| crystal | symmetry | system | lab value | functional | remark | result |
|---|---|---|---|---|---|---|
| cubic magnesium germanide | - | biaxial ε∥ = -1%, (111) plane | unstrained Mg2Ge (antifluorite, Fm-3m): smallest direct gap 1.64 eV (E0 transition at k = 0, tentative assignment, electroreflectance) | LDA | doubtful: the gap is so narrow that the bands may be crossed or inverted | theoretical minimum direct band gap 0.884 eV |
| La8As4Sb3P | I4/mmm | +4.5% uniaxial strain along [001], other dimensions held | - | PBE0 | - | theoretical minimum direct band gap 0.352 eV |
| Cu₂SrSnSe₄ (copper strontium tin selenide) | I4̄2m, #121 | 6 GPa | - | HSE06 | - | theoretical minimum direct band gap 1.052 eV |
| C₂Cl₁₆Si₆ | P1̄, #2 | - | - | GAM | - | theoretical minimum direct band gap 4.829 eV |
| HfW2Se8 | P-3m1 | - | - | HSEsol | - | theoretical minimum direct band gap 0.859 eV; harmonic mean of the directional hole effective masses 0.477 m_0 |
| LaTaO₄ (lanthanum tantalate) | Pbca, #61 | biaxial ε∥ = +2.4%, (001) plane | - | r2SCAN | - | theoretical minimum direct band gap 3.421 eV |
| C2H6Zn | P21/c | at 8 GPa | - | evGW@r2SCAN | - | theoretical minimum direct band gap 7.005 eV |
| SrLu₂HfO₆ (strontium lutetium hafnium oxide) | R3̄, #148 | - | - | TASK | - | theoretical minimum direct band gap 6.418 eV |